AlN, zinc–titanium complex (ZnAl–TiAl), charge -1, spin 1/2, about Cs symmetry, nucleus: Al with 4 N at 1.86 to 1.89 Å, 3.01 Å from the atom with the most spin, mean of 2 alike
functional: DD-PBE0 on HSE06 geometries
²⁷Al CQ: -3.33 MHz
integrated spin magnetization in the atom's Voronoi volume: 0.004 electrons